With r2SCAN+rVV10, we obtain for Al5As3S3 (Cm) a formation enthalpy of -0.86 eV per atom. Calculations on Al2GeTe (I-42d) with r2SCANh yield a formation enthalpy of -0.29 eV per atom. Calculations on olivine-type Mg2GeSe4 with r2SCAN yield a formation enthalpy of -0.99 eV per atom. Experiment gives Na2W2O7 (Cmce) a formation enthalpy of -2485 kJ/mol. Calculations on Na2W2O7 (Cmc2_1) with r2SCAN+rVV10 yield a formation enthalpy of -2.35 eV per atom. With r2SCAN, we obtain for Mn2VAl (Fm-3m) a formation enthalpy of -0.36 eV per atom. With r2SCAN, we obtain for NaTaN2 (P2/c) a formation enthalpy of -1.12 eV per atom. With r2SCAN, we obtain for Dy2CoSi2 (C2/m) a formation enthalpy of -0.78 eV per atom. With r2SCAN, we obtain for HfMnSi2 (P1) (spin-unpolarized) a formation enthalpy of -0.51 eV per atom. Calculations on La3Ni2Ga2 (Pbcm) with r2SCAN yield a formation enthalpy of -0.53 eV per atom. Calculations on B2 ScMg with r2SCAN yield a formation enthalpy of -0.04 eV per atom. Calculations on Ni5GeP (P4/mmm) with r2SCAN yield a formation enthalpy of -0.39 eV per atom. Calculations on Ti5In2Sb (I4/mmm) with r2SCAN yield a formation enthalpy of -0.35 eV per atom.